Computed values

Mo3TaS4Se4 [P3m1, trigonal], neutral Mo-on-Se antisite (Mo_Se) (site 2 of 4), 36-atom cell, from the pure elements by optB88-vdW (remark: doubtful: it includes the strain energy of another functional's geometry) -> formation energy 4.01 eV